Calculated properties

[PBEsol] Mg4CdZnO6 [C2/m], neutral Cd-on-Zn antisite, 48-atom cell, from the pure elements: formation energy = 0.77 eV
[PBEsol] In2Na2GeSe6 [Cc, #9], neutral v_Se defect (site 5 of 6), 44-atom cell, chemical potentials of the pure elements: formation energy = 1.92 eV
[PBEsol] In2AgAu9 [P4/mmm, #123], neutral Ag_Au defect (site 3 of 4), 24-atom cell, chemical potentials of the pure elements: formation energy = -0.04 eV
[r2SCAN] AgCoRu6 [P4/mmm, #123], neutral v_Co defect, 32-atom cell, chemical potentials of the pure elements: formation energy = 2.76 eV
[HSE06] CuRhV6 [Pm-3, #200], neutral Va_Rh defect, 32-atom cell, chemical potentials of the pure elements (remark: doubtful: it includes the strain energy of another functional's geometry): formation energy = 5.01 eV
[r2SCAN+rVV10] Pb2In2KCs [P4mm, #99], neutral v_K defect, 24-atom cell, chemical potentials of the pure elements: formation energy = 1.43 eV
[r2SCAN+SOC] Ca2Au4Ga3Sn [P-4m2], neutral Sn-on-Ga antisite (4-fold site), 30-atom cell, from the pure elements: formation energy = 0.28 eV
[r2SCAN] GaAu2BaSi [P4/nmm, #129], neutral v_Ga defect, 30-atom cell, chemical potentials of the pure elements: formation energy = 0.99 eV
[rev-vdW-DF2] Pt3TeS4Se, neutral Se_S defect (site 2 of 2) in a sheet, 36-atom cell, chemical potentials of the pure elements (remark: doubtful: it includes the strain energy of another functional's geometry): formation energy = 0.40 eV
[SevenNet-0 (machine-learned potential)] SnGa4Zn3Ca2 [P-4m2, #115], neutral C_i defect, 30-atom cell, chemical potentials of the pure elements: formation energy = 2.37 eV
[PET-MAD-S 1.6 (machine-learned potential)] Al6AgSr [P4/mmm, #123], neutral v_Ag defect, 32-atom cell, chemical potentials of the pure elements: formation energy = 1.33 eV
[PBEsol] LaRbSiC4N8 [I-4, #82], neutral Si_C defect, 30-atom cell, chemical potentials of the pure elements: formation energy = 0.66 eV
[PET-OMat-S (machine-learned potential)] MoTi2C2Si [P3m1, #156], neutral Mo_Ti defect (site 3 of 4), 48-atom cell, chemical potentials of the pure elements: formation energy = 1.45 eV
[r2SCAN] Al3PdCo2 [P4/mmm, #123], neutral v_Pd defect, 24-atom cell, chemical potentials of the pure elements: formation energy = 1.76 eV
[PET-OMat-S (machine-learned potential)] MgIr2In [P4/mmm], neutral Mg-on-Ir antisite, 32-atom cell, from the pure elements: formation energy = 0.00 eV
[PBEsol] Al5CoNb [P4/mmm, #123], neutral Nb_Co defect, 28-atom cell, chemical potentials of the pure elements: formation energy = 3.51 eV
[SevenNet-0 (machine-learned potential)] Al2Ni3Ca [P6/mmm, #191], neutral Al_Ni defect, 36-atom cell, chemical potentials of the pure elements: formation energy = 0.02 eV
[r2SCAN] filled skutterudite SnCo4Sb12, neutral Sb_Co defect, 34-atom cell, chemical potentials of the pure elements (remark: doubtful): formation energy = 2.97 eV
[PET-MAD-S 1.6 (machine-learned potential)] MoPt3 [P4/mmm], neutral Pt-on-Mo antisite, 36-atom cell, Mo-rich: formation energy = 0.94 eV
[PBEsol] Ni4Pt2FeMn [Pmm2, #25], neutral Pt_Ni defect (site 1 of 4), 32-atom cell, chemical potentials of the pure elements: formation energy = 0.04 eV
[MACE-MPA-0+D3(BJ) (machine-learned potential)] ZnCd4Mg3O8 [Pmm2, #25], neutral v_O defect (next to 1 Cd and 5 Mg), 32-atom cell, chemical potentials of the pure elements: formation energy = 5.36 eV
[PBEsol] AgCr4AlS8 [F-43m], neutral Al-on-Cr antisite, 28-atom cell, from the pure elements (remark: not the ground state): formation energy = -1.03 eV
[r2SCAN] IrWO5 [Amm2], neutral Ir vacancy, 28-atom cell, from the pure elements: formation energy = 2.04 eV
[MACE-MPA-0 (machine-learned potential)] ordered NiTe0.5Se1.5, neutral v_Te defect in a sheet, 36-atom cell, chemical potentials of the pure elements: formation energy = 0.57 eV